DFT results

B3PW91 gives MgSnP2O8 [C2/m, No. 12] (-0.5% isotropic strain within the (010) plane) a theoretical bandgap energy of 5.17 eV.
DFT-HSE06 gives HfPdSb [P-62m, No. 189] a theoretical bandgap energy of 0.00 eV.
vdW-DF-cx gives ordered MgS0.25Se0.75 [Amm2, No. 38] (+1.2% isotropic strain within the (001) plane) a theoretical bandgap energy of 2.75 eV.
rev-vdW-DF2 predicts that HfPtSe2Te2 [C2/m, No. 12] has a theoretical bandgap energy of 0.00 eV.
BEEF-vdW gives Ba3SrGe2O8 [Amm2] (+3% shear strain between [100] and [010]) a theoretical bandgap energy of 2.24 eV.
DFT-HSE06 gives Sn8TeO7 [Cm, No. 8] a theoretical bandgap energy of 1.47 eV.
DFT-HSE06 predicts that Rb2PdNiH6 [P-3m1, No. 164] (at the lattice parameters of K2PdNiH6) has a theoretical bandgap energy of 0.78 eV.
HSE06+D3(BJ) gives C14H16N2Se6 [P-1] (at 4 GPa) a theoretical bandgap energy of 1.34 eV.
DFT-HSE06 predicts that Ag2AlGaGeO6 [C2] has a theoretical bandgap energy of 2.74 eV.
DFT-HSE06 gives TiSi2O6 [C2, No. 5] a theoretical bandgap energy of 6.12 eV.
DFT-r2SCAN predicts that NbVBr6 [Fm-3m, No. 225] has a theoretical bandgap energy of 0.00 eV.
DFT-r2SCAN gives Mn2N [P-31m] (spins 120° order) a theoretical bandgap energy of 0.00 eV.
HISS predicts that Mn2Au4Pd3 [C2/m, No. 12] (remark: not the ground state) has a theoretical bandgap energy of 0.00 eV.
DFT (LDA) gives C12H32N2O9 [C2, No. 5] a theoretical bandgap energy of 4.24 eV.
DFT-HSE06 gives HfPt2Se5Te [P3m1] (on the lattice of VPt2Se5Te) a theoretical bandgap energy of 0.00 eV.
RS-DDH predicts that MnC18N5H16O4 [P-1, No. 2] (ε_[001] = +1.5%, uniaxial) has a theoretical bandgap energy of 3.85 eV.
DFT-r2SCAN gives Mg2Zn4Se5Te [Cm, No. 8] (+1% isotropic strain within the (100) plane) a theoretical bandgap energy of 1.60 eV.
DFT-PBEsol predicts that HgSb2SeSCl2 [Cm, No. 8] (remark: doubtful: two programs disagree under PBEsol) has a theoretical bandgap energy of 0.67 eV.
DFT-r2SCAN gives TaNbW2C3 [R3m] a theoretical bandgap energy of 0.00 eV.
DFT-r2SCAN predicts that HfSi (hafnium monosilicide) [F-43m, No. 216] has a theoretical bandgap energy of 0.32 eV.
DFT (LDA) gives COSe [R3m] (+4.5% biaxial strain in the (10-10) plane) a theoretical bandgap energy of 3.53 eV.
PBEsol+DMFT predicts that SrNi2Sn2 [I4/mmm] has a theoretical bandgap energy of 0.00 eV.
HSE06+D3 gives CH3SiNO [Pnma, No. 62] (+1% isotropic strain within the (001) plane) a theoretical bandgap energy of 7.19 eV.
PBEsol+SOC predicts that Li3LaSb2 [P-3m1, No. 164] has a theoretical bandgap energy of 0.00 eV.
DFT-HSE06 gives LaCoAlGa [Cmc21] a theoretical bandgap energy of 0.00 eV.
r2SCAN+rVV10 predicts that Ru2Ta2C3 [C2/m] (on the lattice of Cr2Ta2C3) has a theoretical bandgap energy of 0.00 eV.
DFT (LDA) predicts that Zr3Bi2Ga [Cmcm, No. 63] has a theoretical bandgap energy of 0.00 eV.
DFT-HSE06 predicts that Na2ZnSiS4 [Pc, No. 7] (at the lattice parameters of Ag2ZnSiS4) has a theoretical bandgap energy of 4.81 eV.
DFT-PBEsol gives B3Al5As3P5 [R3m, No. 160] a theoretical bandgap energy of 0.40 eV.
DSH+SOC gives Cs2CaZn2S4 [C2/m, No. 12] (ε_[010] = +2%, uniaxial) a theoretical bandgap energy of 4.48 eV.
PBE0@PBE gives Sn2OF2 [P4_2/nmc, No. 137] a theoretical bandgap energy of 3.48 eV.
optB88-vdW gives Ti5Mg2 [C2/m, No. 12] a theoretical bandgap energy of 0.00 eV.